bixbyite In2O3 (space group Ia-3), Mg on In's site next to Zn on In's site, charge -1, spin 1/2, on the In site with 6 O at a mean 2.18 Å and the In site with 6 O at a mean 2.19 Å, about C1 symmetry by PBEsol on HSE06 geometries (remark: this charge is never the stable one) → net spin on all the In atoms -0.01 electrons, net spin on all the Mg atoms 0.00 electrons, net spin on all the O atoms 1.00 electrons, net spin on all the Zn atoms 0.02 electrons
InP, O(P)-Si(In) complex, +1 charge state, S = 1/2, symmetry close to Cs by DD-PBE0 on HSE06 geometries (remark: this charge is never the stable one) → net spin on all the In atoms 0.55 electrons, net spin on all the O atoms 0.08 electrons, net spin on all the P atoms 0.35 electrons, net spin on all the Si atoms 0.01 electrons